Calculated properties

Formula	Space group	Theory	Average energy of a set of vacancies [eV]
D022 NbNi3	-	r2SCAN	1.73
cubic MnNi6Al	Fm-3m, cubic	r2SCAN	1.91